Within r2SCAN+rVV10, SiSb4Te7 (P-3m1) (+1.2% biaxial strain in the (0001) plane) is found to have a volume of 31.8 Å³/atom.

YHBrI (P-3m1) was studied in rev-vdW-DF2, where its isotropic shear modulus μ (Hill approximation) equals 17.10 GPa, its Hill-averaged Young's modulus equals 42.55 GPa, its elastic stiffness constant C11 equals 92.13 GPa, its elastic stiffness constant C12 equals 21.66 GPa and its elastic stiffness constant C13 equals 7.43 GPa.